DFT results

Q: What does DFT-HSE06 give for a Rb dopant on a Sr site (Rb_Sr) in SrH₄N₂ [No. 70] (1 in 4) (remark: doubtful)?
A: The net spin moment of the cell is 1 μB.